## L12 PdCu3, (111) surface, film thickness 8.4 Å
PBE results
remark: doubtful: it includes the strain energy of another functional's geometry
surface energy per unit area: 1.25 J/m^2